{"compound": "Si–O bond cleavage in Si(OH)3-OSiH3 (a cluster model of SiO2) by H3PO4 in aqueous solution", "system": "1 extra explicit water, etchant concentration 1 mol dm⁻³, secondary associative pathway (the lowest path found is another)", "method": "ωB97M-V/SMD//B3LYP-D4", "remark": "this method missed its lab check", "largest free energy barrier at 25 °C measured from the reactants or any preceding minimum [kJ/mol]": 80.7}
{"compound": "hexagonal La2O3", "system": "Cr substitutional on La (Cr_La), charge -2, spin 5/2, about C1 symmetry, nucleus: O with 4 La at 2.33 to 2.65 Å, 2.89 Å from the atom with the most spin", "method": "HSE06", "remark": "this charge is never the stable one; the ground state is unsure", "PAW-sphere p spin population of the atom [electrons]": 0.022}
{"compound": "α-quartz SiO2", "space_group": "P3_221, #154", "system": "S substitutional on O adjacent to a Si monovacancy (S_O–V_Si), charge +1, spin 1/2, about C1 symmetry, nucleus: O with 1 Si at 1.59 Å, 2.07 Å from the atom with the most spin", "method": "PBEsol on HSE06 geometries", "remark": "this charge is never the stable one", "isotropic hyperfine interaction with the oxygen-17 nucleus [MHz]": -88.2, "¹⁷O anisotropic hfi parameter (A∥ − a)/2 [MHz]": -42.3, "∫(ρ↑ − ρ↓) dV over the atom's Voronoi cell [electrons]": 0.266}
{"compound": "normal Al-O bond in the near-interface region of the Al2O3/4H-SiC(0001) stack", "system": "1.3 Å into the amorphous Al2O3 from interface 1, the Si face, (0001), of 4H-SiC against Al2O3, total charge 0, reaction: Al-O + H2O → Al-OH + H-O", "method": "r2SCAN", "remark": "one path at one site in one model; an end point may not be fully relaxed; r2SCAN's zero-point terms may not suit the hybrids; only H's modes are counted, with one too many at the saddle; not checked against measurements", "zero-point energy correction to the forward activation energy, with hydrogen [eV]": -0.018, "ΔZPE of the forward barrier for D [eV]": -0.013, "ZPE correction to the reverse activation energy (H) [eV]": -0.017, "zero-point energy correction to the reverse barrier for deuterium [eV]": -0.012, "zero-point vibrational energy (ZPVE) correction to the energy of reaction, with H [eV]": -0.001, "ΔE_ZPE (reaction, D) [eV]": -0.001}
{"compound": "tetragonal HfSiO4", "space_group": "I4_1/amd, #141", "system": "La substitutional on Hf (La_Hf), charge 0, spin 1/2, about C1 symmetry, nucleus: La with 8 O at 2.30 to 2.48 Å, part of the defect, 4.85 Å from the atom with the most spin", "method": "DD-PBE0 on HSE06 geometries", "remark": "the defect's images may have set the spin's place; the isotropic part lacks core polarization", "¹³⁹La Fermi contact hyperfine coupling [MHz]": 12.4, "axial component T of the ¹³⁹La A-tensor (A∥ = a_iso + 2T) [MHz]": 7.47}
{"compound": "amorphous-phase Ga2O3", "system": "O atom (bonded to 3 Ga; 2.97 Å from the defect) at an O vacancy (charge +2; the missing O was bonded to 3 Ga; nearest metals Ga at 2.3 Å, Ga at 2.3 Å, Ga at 2.5 Å, Ga at 3.1 Å and Ga at 3.1 Å)", "method": "r2SCAN", "remark": "not checked against measurements; a learned potential made the glass; without the cell's charged background, about 0.2 eV higher per unit of positive charge; with the core hole its sign may differ", "O 1s binding energy shift in the initial-state approximation, relative to the O mean in the pristine film [eV]": 0.42, "defect-induced initial-state shift in the O 1s binding energy of the same atom [eV]": 0.72}
{"compound": "Ir in place of one Mo atom 0.6 Å below the Si-terminated Mo3Si(110) surface", "method": "BEEF-vdW on rescaled rev-vdW-DF2 geometries", "remark": "the same calculation in rev-vdW-DF2 missed its lab check on pure metals", "ΔE_sub (Ir from Ir(s), Mo to Mo(s)) [eV]": -0.10, "energy of the impurity at this site relative to the same kind of site 4.1 Å deep (negative means more stable here) [eV]": -0.80}
{"compound": "reaction Rh(CH2CHCHCH2)(Cp)* → Rh(CH2CHCHCH)(Cp)* + H* on Rh(111) precovered with 5.7 NH per nm²", "system": "1.57 nm² surface supercell", "method": "harmonic transition-state theory on optB88-vdW//rev-vdW-DF2", "remark": "the same calculation in rev-vdW-DF2 missed its lab check on clean surfaces' barriers; an adsorbate's ring lies on the surface, and has nearly left its metal; an adsorbed state may be short-lived; may be too fast, as any rise to the separated fragments isn't counted", "log10 k_fwd (s⁻¹) at 200 °C": 4.1, "log10 k_fwd (s⁻¹) at 300 °C": 5.7, "log10 k_fwd (s⁻¹) at 400 °C": 6.7}
{"compound": "amorphous In-Ga-Zn oxide (In:Ga:Zn = 2:1:3)", "system": "O atom (bonded to 1 In, 1 Ga and 2 Zn; to 2 In and 2 Zn without the defect; 3.79 Å from the defect) at an O vacancy (charge +2; the missing O was bonded to 1 In and 3 Zn; nearest metals Zn at 1.9 Å, Zn at 2.1 Å, In at 2.5 Å, Zn at 2.6 Å and Zn at 3.1 Å)", "method": "LAK on r2SCAN geometries", "remark": "such values missed their lab check; a learned potential made the glass", "¹⁷O quadrupole coupling constant (C_Q) [MHz]": -2.19}
{"compound": "NiCl2(10-14) slab", "system": "ligand transfer Cl* + Zn(CH3)2 → CH3* + ZnCl(CH3), which hands CH3 to a top Ni atom (originally bonded to 5 Cl), surface unit cell of 1.44 nm²", "method": "r2SCAN+rVV10", "remark": "not checked against measurements", "ΔE_ads before reaction (negative if bound) [eV]": -0.71, "ΔE (separated reactants → separated products, most stable surface structure found) [eV]": 0.80}
{"compound": "an adatom of B on free-standing monolayer 2H-MoTe2", "method": "HSE06", "remark": "the same atoms are lower as another defect; such sites, shapes and spins missed their lab check", "vertical distance of B above the outermost atomic plane, charge 0 [angstrom]": 0.12, "Bader net charge on boron in charge state 0 [e]": -0.27, "overall spin moment when the charge is -1 [μB]": 2, "minimum B–Mo distance for defect charge -1 [angstrom]": 2.13, "vertical distance of B above the outermost atomic plane, charge -1 [angstrom]": 0.02, "Bader net charge on boron in charge state -1 [e]": -0.25}
{"compound": "initially bare Si(100), with buckled dimers (p(2×2)), after adding 13.5 F per nm²", "system": "one impact of a neutral 50 eV Ar atom, incident along the normal, aimed at a point 0.1 Å from the highest Si atom, on a line that passes 1.30 Å from F 0.8 Å above the top and 1.50 Å from F 0.6 Å above the top, slab at 0 K", "method": "RPBE on r2SCAN geometries", "remark": "not checked against measurements; the slab is thin for this impact; one trajectory, not a mean", "permanent energy change of the relaxed substrate and any sputtered or scattered species at rest, referenced to the unbombarded substrate and free projectile [eV]": 6.68}
{"compound": "inward migration of P at the ZrSi2(021) surface with Si termination", "system": "cell axes ordered c < a < b, 1.6 P/nm², inward from its most stable site on the surface to its most stable site up to 2.58 Å deep", "method": "rev-vdW-DF2", "remark": "not checked against measurements; the saddle leads to a state with a displaced host atom", "overall barrier height excluding zero-point energy [eV]": 3.91}
{"compound": "amorphous-phase InGaZnO4", "system": "In atom (neighbours O at 2.10, 2.14, 2.15, 2.19 and 2.28 Å; nearest metal Zn at 2.96 Å; 5.27 Å from the defect) at an O vacancy holding one H (charge 0; as H on metal; the missing O was bonded to 3 In and 1 Zn; nearest metals Zn at 1.8 Å, In at 2.2 Å, In at 2.4 Å, In at 2.6 Å and Zn at 3.0 Å)", "method": "r2SCAN", "remark": "a learned potential made the glass; it may ionize in a larger cell; this form is never the stable one in HSE06", "s contribution to the local spin moment in the PAW sphere [electrons]": 0.003, "atomic p spin population (PAW sphere) [electrons]": 0.001, "d spin density integrated over the atom's PAW sphere [electrons]": 0.000}
{"compound": "aqueous cleavage of the Hf-O bond of Hf(OH)3-OY(OH)2(H2O) (a cluster model of doped or mixed HfO2) by F⁻", "system": "3 additional explicit water molecules, 1 M etchant, pathway in which the metal first binds the incoming group", "method": "ωB97M-V/SMD//B3LYP-D4", "remark": "this method missed its lab check; the change with temperature is unreliable; the metal has fewer neighbors than in many solids, so may react far more easily than its film; the metal may hold too few waters; ωB97M-V's barriers on metals are below measured ones; forms with a further bridge, which can be much lower, were left out", "largest free energy barrier at 80 °C measured from the reactants or any preceding minimum [kJ/mol]": 51.9, "log₁₀(k_TST/s⁻¹) per bond (80 °C, [etchant] = 1 M)": 5.2}
{"compound": "aqueous wet-etch step in which two HF together break the Ga-N bond of the GaN model Ga(OH)2(H2O)-NHGa(OH)2(H2O)", "system": "3 extra explicit H2O, [preassociated etchant] = 1 M, via initial coordination of the entering group to the metal", "method": "ωB97M-V/SMD//B3LYP-D4", "remark": "this method missed its lab check; includes the metal's uptake of water; the metal may hold too few waters; forms with a further bridge, which can be much lower, were left out", "ΔG of the first intermediate (bond unbroken, new non-aqua ligand on the metal) vs. separated reactants at 25 °C [kJ/mol]": -42.9, "free energy of the second transition state (formation of the Ga–F bond) relative to the isolated reactants at 25 °C [kJ/mol]": -22.3}
{"compound": "amorphous phase of In-Ga-Zn-O with 3:2:1 cation stoichiometry", "system": "O atom (bonded to 3 In and 1 Zn; 3.84 Å from the defect) at an O vacancy holding one H (charge +1; as H on metal; the missing O was bonded to 2 In, 1 Ga and 1 Zn; nearest metals In at 2.0 Å, In at 2.1 Å, Ga at 2.7 Å, Zn at 2.9 Å and Zn at 3.0 Å)", "method": "r2SCAN", "remark": "such values missed their lab check; a learned potential made the glass", "¹⁷O quadrupole coupling constant (C_Q) [MHz]": 5.31, "quadrupolar asymmetry parameter η_Q": 0.03}
{"compound": "H/Ru(0001) (1 ML, fcc hollow)", "system": "C atom (in a molecule with no bond to the surface; bonded to 3 H and C; one of 2 alike) of intact adsorbed SiMe3(NEt2), adsorbed at a surface density of 0.99 × 10¹⁴ per cm²", "method": "RPBE ΔSCF on r2SCAN+rVV10 geometries", "remark": "its lab check passed, but had no case like this; at best metastable, as a reacted form is lower", "C 1s binding energy (referenced to the Fermi level, calibrated to one measured line) [eV]": 284.22}
{"compound": "clean TiN(100)", "system": "surface N atom (bonded to 5 Ti, and to Si of the adsorbate; level with the adsorbate-free surface's top heavy atom) beside the adsorbed product of the step SiH3* → SiH2* + H* (earlier: SiH3(NiPr2) dissociates at its bond to NiPr2), adsorbed at a surface density of 0.86 × 10¹⁴ per cm²", "method": "PBEsol ΔSCF on r2SCAN+rVV10 geometries", "remark": "its lab check passed, but had no case like this; the product may have lower forms", "N 1s binding energy (referenced to the Fermi level, calibrated to one measured line) [eV]": 397.69, "ΔBE(N 1s) vs. the substrate peak [eV]": 0.25}
{"compound": "missing N atom near the interface of a Si2N2O film on Si(001)", "system": "0.4 Å from interface 1 in a-Si2N2O, coordinated by 3 Si", "method": "HSE06", "remark": "one site in one model", "net magnetic moment (spin only) in charge state +1 [μB]": 0.00, "minimum Si–Si distance across the vacancy (q = +1) [angstrom]": 2.49}
{"compound": "AlH–acetylacetonate bond scission, AlH(acac)* → AlH* + acac*, on the aluminum-terminated Ni2Al3(10-11) surface", "system": "acac: acetylacetonate", "method": "rev-vdW-DF2", "remark": "this method puts whole depositions too far uphill", "reaction energy E_rxn, non-interacting separate adsorbates [eV]": 0.18}
{"compound": "gaseous LuF2", "system": "name: lutetium difluoride", "method": "binary-encounter-Bethe (BEB) theory on G0W0 levels//ωB97X-D3(BJ)", "remark": "not checked against measurements", "total cross section for ionization by electron impact at 50 eV [Å²]": 5.84, "total cross section for ionization by electron impact at 70 eV [Å²]": 6.55, "total cross section for ionization by electron impact at 100 eV [Å²]": 6.87, "total cross section for ionization by electron impact at 200 eV [Å²]": 6.36, "total cross section for ionization by electron impact at 500 eV [Å²]": 4.55, "total cross section for ionization by electron impact at 1000 eV [Å²]": 3.13}
{"compound": "SiGe (F-43m) with S on 3.12% of the Ge sites (7.3×10²⁰ cm⁻³)", "system": "ordered alloy, periodic array of neutral dopants, at the undoped r2SCAN lattice, site symmetry -43m, no spin-orbit coupling", "method": "r2SCAN", "remark": "not checked against measurements; another form is close in energy, and other methods may prefer it; its carriers are neither clearly free nor bound", "calculated average in-gap impurity band energy relative to the VBM [eV]": 0.75, "calculated offset from the valence band maximum to the bottom of the in-gap dopant band [eV]": 0.28, "calculated top of the impurity band in the band gap, measured from the valence band maximum [eV]": 0.94, "electron filling of the in-gap dopant band [%]": 91, "S-projected weight of the in-gap impurity band [%]": 14, "percentage of the dopant-induced band in the gap residing on the atoms next to sulfur [%]": 35}
{"compound": "extra Mo atom in borophosphosilicate glass with 3 B and 2 P per 14 Si", "system": "defect charge +1, energetically preferred site of each cell, arithmetic mean over cells", "method": "r2SCAN", "remark": "the glass is a bond-switching model", "net Bader charge of Mo [e]": 1.52, "total spin moment of the cell [μB]": 3}
{"compound": "monoclinic ZrO2", "space_group": "P2_1/c, #14", "system": "Si substitutional on Zr adjacent to an O monovacancy (Si_Zr–V_O), charge +1, spin 1/2, on the O site with 3 Zr at a mean 2.09 Å, about C1 symmetry, nucleus: Si with 4 O at 1.66 to 1.70 Å, part of the defect, 3.36 Å from the atom with the most spin", "method": "PBEsol on HSE06 geometries", "remark": "this charge is never the stable one; the isotropic part lacks core polarization", "²⁹Si Fermi contact term [MHz]": -4.86, "b(²⁹Si) (A∥ = a + 2b) [MHz]": -0.34}
{"compound": "amorphous In-Zn-O with In:Zn = 2:1", "system": "O atom (bonded to 4 In; 3.24 Å from the defect) at an O vacancy holding one H (charge +1; as H on metal; the missing O was bonded to 3 In and 1 Zn; nearest metals Zn at 2.0 Å, In at 2.1 Å, In at 2.2 Å, In at 2.8 Å and In at 3.5 Å)", "method": "HSE06 on r2SCAN geometries", "remark": "such values missed their lab check; a learned potential made the glass", "¹⁷O quadrupole coupling constant (C_Q) [MHz]": 2.50}
{"compound": "bilayer of α-In2Se3-type Ga2Te3 (fourfold side down) in AbBcA BaAcB stacking", "system": "anion positions in capital letters, lowest atomic plane first", "method": "LDA", "remark": "not checked against measurements; rough, as the gap is nearly or fully closed; a layer's own planes slip at some shifts, so it may keep its form only by symmetry", "VB edge position relative to E_vac on the upper side [eV]": -5.249, "E_CBM w.r.t. the vacuum above the top surface [eV]": -5.378}
{"compound": "cubic MgO", "space_group": "Fm-3m, #225", "system": "Sc substitutional on Mg (Sc_Mg), μ_tot(q = +1) = 0 μB, μ_tot(q = 0) = 1 μB", "method": "DD-r2SCAN", "remark": "the carrier changes its orbital on the way; such barriers missed their lab check, and real ones can be far lower", "Marcus electron-capture barrier, q = +1 [eV]": 0.00}
{"compound": "AlN", "space_group": "P6_3mc, #186", "system": "periodically ordered alloy containing 1 Y_Al per 4 Al lattice sites, wurtzite, charge-neutral Al3YN4 cell, space group P3m1, Y occupying entire (0001) planes, (10-10)[-12-10] shear with all other stress components relaxed", "method": "r2SCAN", "remark": "the cell distorts with no load, and only one orientation of that was followed; a plane has slipped, so the cell is no longer wurtzite", "Al-N bond length (most elongated bond of this type) under a shear strain of 0% [angstrom]": 1.977, "Al-N bond length (most elongated bond of this type) under a shear strain of 1.4% [angstrom]": 1.985, "Al-N bond length (most elongated bond of this type) under a shear strain of 3.5% [angstrom]": 1.996, "Al-N bond length (most elongated bond of this type) under a shear strain of 7% [angstrom]": 2.014, "Al-N bond length (most elongated bond of this type) under a shear strain of 10.5% [angstrom]": 2.030, "Al-N bond length (most elongated bond of this type) under a shear strain of 14% [angstrom]": 2.044}
{"compound": "amorphous Ga-Zn-O with Ga:Zn = 1:5", "system": "10 non-hydroxyl O atoms (those within 4 Å of the defect) at interstitial H (charge +1; as a hydroxyl; nearest metals Zn at 2.4 Å, Zn at 2.4 Å, Zn at 2.5 Å, Zn at 2.5 Å and Zn at 2.7 Å)", "method": "r2SCAN", "remark": "not checked against measurements; a learned potential made the glass; without the cell's charged background, about 0.2 eV higher per unit of positive charge", "average initial-state O 1s BE shift vs. the same atoms in the defect-free cell [eV]": 0.08}
{"compound": "ordered Hf0.5Zr0.5O2", "space_group": "Pc, #7", "system": "Sr substitutional on Hf adjacent to an Y substitutional on Hf (Sr_Hf–Y_Hf), polar orthorhombic phase, Hf and Zr in alternate (001) planes, charge 0, spin 1/2, about C1 symmetry, nucleus: Sr with 8 O at 2.34 to 2.86 Å, part of the defect, 2.45 Å from the atom with the most spin", "method": "HSE06", "remark": "a lower, rearranged state exists", "⁸⁷Sr quadrupole coupling e²Qq/h [MHz]": -85.3, "electric field gradient asymmetry parameter": 0.77, "∫(ρ↑ − ρ↓) dV over the atom's Voronoi cell [electrons]": 0.000, "atomic s spin population ρ_s (PAW sphere) [electrons]": -0.001, "PAW-sphere p spin population of the atom [electrons]": 0.001, "d-projected spin magnetization within the atom's PAW sphere [electrons]": -0.001}
{"compound": "bare bixbyite Y2O3(111)", "system": "O atom (in C5HF6O2; bonded to C, and to 2 Y of the surface) of reacted hexafluoroacetylacetone (enol) (split into C5HF6O2 (on Y) and H (on O)), coverage 0.52 per nm²", "method": "r2SCAN ΔSCF on r2SCAN+rVV10 geometries", "remark": "its lab check passed, but had no case like this; other products may be lower", "O 1s CLS in the initial-state approximation, relative to the substrate peak [eV]": 3.02}